Simulation summary

Task: estimate the r2SCAN+rVV10 on r2SCAN geometries result for the recoil ejection of Hf from the surface of Cl-exchanged hydroxylated monoclinic HfO₂(-111) slab with 2.3 terminal and 2.3 bridging OH nm⁻² and 3.1 Cl nm⁻² in place of OH (Hf kicked along the outward surface normal, bonded by 5 Hf-O and 2 Hf-Cl bonds, 1.83 Å beneath the topmost atom, 1.31 nm² supercell, T = 0 K) (remark: not checked against measurements).
Answer: energy to remove a neutral Hf atom to infinity without relaxation 24.83 eV